Q: What does the RPA on formation and cohesion (on PBEsol's orbitals) give for rhombohedral Ca1 N2 Nb1 (space group R-3m)?
A: The RPA formation energy is -1.19 eV atom⁻¹.